Computed values

Calculations on NbVMo2Se6Te2 (space group Imm2) with PBEsol+DMFT yield a largest lasting magnetic moment of any d shell in the paramagnetic regime of 0.886 μB, a maximum short-time (τ = 0) d-shell moment of 1.982 μB and an effective mass enhancement of 1.571.